{"formula": "monoclinic NiScY2Zn2", "sg": "P2/m", "xc": "r2SCAN", "mean Y–neighbor distance (14 nearest neighbors) [Å]": 3.183}